Computed values

1. calcium hexafluorosilicate (CaSiF₆) (Fm-3m): SCAN+rVV10 average volume per atom 15.1 Å3/atom